| formula | space group | system | theory | energy of on-top H relative to its most favourable other adsorption site in the random phase approximation [eV] |
|---|---|---|---|---|
| SrNi2Ge2 | I4/mmm | (001) surface | the study of adsorption in the RPA (on RPBE's orbitals and structures) | 0.15 |
| Mg2WPt9 | P4/mmm | (001) surface | the study of adsorption in the RPA (on RPBE's orbitals and structures) | -0.05 |